Calculated properties

At the r2SCAN+rVV10 level, the (100) surface of rock salt (Fm-3m) GaN (with water at a chemical potential of -1.5 eV from a free molecule's energy at 0 K, lowest termination found) (remark: not checked against measurements) shows a water coverage of 5.6 H2O per nm².